{"compound": "Fe2CoPt", "space_group": "P-6m2", "method": "MACE-MPA-0 (machine-learned potential)", "E_form [eV per atom]": 0.01}
{"compound": "CdTiN2", "space_group": "I-42d", "system": "on the lattice of ZnTiN2", "method": "DFT (PBEsol)", "directionally averaged hole effective mass (harmonic mean) [mₑ]": 0.715}
{"compound": "CsSrBi", "space_group": "P4/nmm", "system": "at 1 GPa", "method": "HLE16", "optical absorption threshold at 10 per micron [eV]": 2.431, "reflectance R at λ = 589 nm [%]": 25.89, "RI at 589 nm": 3.071, "k (589 nm)": 0.054, "RI at 193 nm": 0.870, "k (193 nm)": 1.101}
{"compound": "BiBr3", "space_group": "P21/c", "method": "rev-vdW-DF2", "shortest bond length from Bi to its first coordination sphere [angstrom]": 2.889, "longest Bi bond length in the first coordination shell [angstrom]": 2.897}
{"compound": "Co3Ru4Cu5", "space_group": "P3m1", "method": "DFT (PBEsol)", "C13 [GPa]": 128.0, "C33 [GPa]": 369.9, "C44 [GPa]": 77.97, "maximum local spin moment [μ_B]": 1.694, "Poisson's ratio (Hill)": 0.307, "polycrystalline P-wave velocity [km s⁻¹]": 5.871}
{"compound": "Ga8Si3GeO4", "space_group": "C2", "system": "-1.5% biaxial strain in the (100) plane", "method": "DFT (r2SCAN)", "volume [Å3/atom]": 16.4}
{"compound": "Mo2Se3Te", "space_group": "R3m", "method": "r2SCAN+rVV10", "volume [Å3/atom]": 21.8}
{"compound": "NaF5", "space_group": "I41/amd", "system": "at 10 GPa", "method": "G0W0+BSE", "median optical excitation energy [eV]": 1.834}